Computed values

Crystal, Space group, Case, Method, Remark, Lowest zone-centre optic mode frequency (negative when imaginary) [cm-1]
LaCuSn, P63mc, -, DFT (r2SCAN), doubtful: this method may have relaxed the cell to another structure than the given one, 24.75
magnesium nitride (Mg3N2), P63/mmc, -1.5% (0001) biaxial strain, DFT (r2SCAN), -, 141.6
Ti2NiAl3, P3m1, -, DFT-PBEsol, -, 58.13
SrGaN, P4/nmm, "-3% uniaxial strain along [100], other dimensions held", DFT-PBEsol, -, 69.14
Ag2ZnTiS4, I-4, -, DFT (r2SCAN), -, 36.16
chalcopyrite CdGeAs2, I-42d, +3% uniaxial strain along [110], DFT (r2SCAN), -, 47.11
Ba2SrB2O6, C2/m, -, DFT-PBEsol, -, 80.80
Mn3Zn2Al, Cmmm, -, DFT-PBEsol, -, 144.7
HfP2O6F2, P-3m1, -, HSE06+D3, -, 49.75
SiSn, P63mc, -1% biaxial strain in the (0001) plane, PET-OMAD-S (machine-learned potential), -, 25.86
Ti3ZnAl2, Cmmm, -, HSE12s, -, 165.0
L12-ordered Fe3Pt, -, -2.4% (110) biaxial strain, DFT-PBEsol, -, 148.4